{"compound": "Na₃BiCdO₅", "space_group": "P1̄", "method": "r²SCAN", "remark": "the crystal is unstable", "O₂ release energy [eV per molecule]": 1.53}
{"compound": "Ag₇O₈(NO₃)", "space_group": "Fmm2", "method": "r²SCAN", "O₂ release energy [eV per molecule]": 0.02, "first-step weight loss due to O₂ release [%]": 3.4}
{"compound": "double perovskite Ba2YBiO6", "space_group": "Fm-3m", "method": "r2SCAN+rVV10", "remark": "the crystal is unstable", "O₂ release energy [eV per molecule]": 4.18}
{"compound": "Ba₂LuBiO₆", "space_group": "C2/m", "method": "r²SCAN", "O₂ release energy [eV per molecule]": 4.02, "first-step weight loss due to O₂ release [%]": 2.1}
{"compound": "Cs2NiO2", "space_group": "I4/mmm", "system": "species: O2", "method": "r²SCAN", "O₂ release energy [eV per molecule]": 6.17, "first-step weight loss due to O₂ release [%]": 3.0}
{"compound": "tetragonal SrZrO3", "space_group": "I4/mcm", "method": "r²SCAN", "remark": "the crystal is unstable", "O₂ release energy [eV per molecule]": 11.91}
{"compound": "cupric arsenate", "space_group": "P1̄", "method": "r²SCAN", "O₂ release energy [eV per molecule]": 3.05, "first-step weight loss due to O₂ release [%]": 13.7}
{"compound": "potassium periodate", "space_group": "I4₁/a", "method": "r²SCAN", "remark": "the crystal is unstable", "O₂ release energy [eV per molecule]": -0.88}